First-principles data

Hf$_{2}$PbSnO$_{6}$ (Amm2)
functional: vdW-DF
V/N: 15.0 A^3/atom

Ga$_{8}$P$_{7}$As (F$\bar{4}$3m), (111) biaxial strain, ε = +2.25%
functional: GFN1-xTB (tight binding)
V/N: 23.4 A^3/atom